First-principles data

Ba1 Bi1 O6 Sn1 Sr1 (#216)
functional: DFT-PBEsol
remark: doubtful: the cell and its end members may not have kept one structure
energy of mixing from Ba2SnBiO6 and Sr2SnBiO6 in the Fm-3m structure: 2.283 meV/atom